Crystal; Space group; Functional; ε″ (interband, 0.5 eV); ε″ (interband, 0.75 eV); ε″ (interband, 1 eV); ε″ (interband, 1.25 eV); ε″ (interband, 1.5 eV); ε″ (interband, 2 eV)
ordered SrAu2Ga1.5Al0.5; P-4m2; r²SCAN; 81; 45; 29; 24; 24; 22